PET-OMat-S (machine-learned potential) predicts that TiAu9 in C2/m has a B0 of 135 GPa.